Computed values

Calculations on a lithium-on-strontium substitution in SrIn2Se4 in Fddd (Wyckoff site 16f, x = 0.12, y = 0.37, z = 0.12, optimal growth conditions for forming this defect) with r2SCAN+rVV10 with HSE06 band edges (remark: further charges may be stable) yield a ΔHf (EF = E_VBM + Eg/2) of 0.78 eV. With r2SCAN+rVV10 with HSE06 band edges, we obtain for an antimony-on-aluminum antisite defect in Al2BiSb in I-42d a (+2/+1) defect level above the top of the valence band of 0.38 eV, a (+2/+1) defect level below the bottom of the conduction band of 0.89 eV, a (+1/0) defect level above the top of the valence band of 0.73 eV, a (+1/0) defect level below the bottom of the conduction band of 0.54 eV, a (0/−1) defect level above the top of the valence band of 1.21 eV and a (0/−1) defect level below the bottom of the conduction band of 0.06 eV.